compound & symmetry & method & result \\
\hline
SrSeO4 & P21/c & r2SCAN & √⟨u_a²⟩ of O at 298 K 0.117 Å; root mean square displacement (RMSD) of O along the crystallographic b axis at 298 K 0.125 Å; rms displacement of O along c at 298 K 0.116 Å \\
CoCaF$_6$ & R$\bar{3}$, no. 148 & r2SCAN+U and HSE06 & static dielectric constant 5.6 \\